Simulation summary

With LDA, we obtain for hP12-WB2 (biaxially strained by -2.4% in the (10-10) plane) a density of states within about 0.4 eV of the Fermi energy of 0.242 states/eV per atom, a strain energy of 27.16 meV/atom and a ⟨σ∥⟩ (tension positive) of -21.12 GPa.